Calculated properties

| Crystal | Space group | Method | Result |
|---|---|---|---|
| Ba3Ag2Au | Cmmm | r²SCAN | mean interband ε2 from 800 to 2500 nm 4.2 |
| TiW5 | Cmmm | r²SCAN | mean Bader charge (Ti) 1.27 e; mean Bader charge (W) -0.25 e |
| PdI2Br | #59 | r2SCAN+rVV10 | colour CIELAB (L*) 73; colour CIELAB (a*) 5; colour CIELAB (b*) 11; colour CIELAB (C*) 12 |
| Ni5Pt6Ge | Immm | r²SCAN | plasma frequency 4.76 eV; rms Fermi velocity 3.55 ×10⁵ m/s; resistivity times mean free path 10.8 ×10⁻¹⁶ Ω m²; lowest plasma frequency 4.41 eV; highest plasma frequency 5.18 eV; resistivity times mean free path along best axis 10.2 ×10⁻¹⁶ Ω m² |
| La4Cu2N | #139 | r²SCAN | mean Bader basin volume (La) 26.3 Å³; mean Bader basin volume (Cu) 31.6 Å³; mean Bader basin volume (N) 14.7 Å³ |
| ZrRhPdSn | #216 | r²SCAN | states at Fermi level with spin-orbit coupling 0.63 per eV per atom |
| Tl3ZnBr5 | #140 | r2SCAN+rVV10 shifted to the HSE06 gap | onset of direct absorption at 1 per μm 3.75 eV; calculated onset above band gap 0.07 eV; onset of direct absorption at 10 per μm 4.10 eV; direct absorption at 589 nm 0.00 per μm; efficiency of an ideal solar cell 0.5 μm thick by direct absorption 0.4 % |
| Mn6O11F | P1 | r2SCAN+U | volume 10 Å³ per atom |